## hexagonal Sc-Au-Sn compound ScAuSn (P-62m, no. 189)
PBEsol results
heat of formation: -0.7 eV per atom